Calculated properties

compound; symmetry; functional; remark; mixing energy relative to BaGeO₃ and BaSiO₃ in the P212121 structure [meV/atom]
Ba₄GeO₁₂Si₃; P1, No. 1; vdW-DF-cx; doubtful: it includes the strain energy of another functional's geometry; 2.217
Ba₄Ge₃O₁₂Si; P1, No. 1; vdW-DF-cx; doubtful: it includes the strain energy of another functional's geometry; 2.372